Calculated properties

Formula; Space group; Case; Method; Result
V₃TiO; P4/mmm, #123; -; DFT-PBEsol; magnetic moment per atom 0.00 μ_B/atom
Rh₂VLuSbAs; P4̄m2, #115; temperature: 300; Boltzmann equation in PET-MAD, on a structure that the potential relaxed and DFT didn't; "mean lattice thermal conductivity κL at 300 K (BTE, machine learning potential) 6.73 W/m-K; κL along the highest-κL direction (BTE, MLIP, 300 K) 7.24 W/m-K; lowest directional lattice thermal conductivity at 300 K from the Boltzmann transport equation with a machine-learning interatomic potential 5.69 W/m-K; κL,max/κL,min at 300 K (MLIP, BTE) 1.27; directionally averaged lattice thermal conductivity κL of the isotopically pure crystal at 300 K from the phonon BTE with an ML potential 6.73 W/m-K; phonon ⟨Γ/ω⟩ at 300 K (MLIP, BTE) 0.96 %"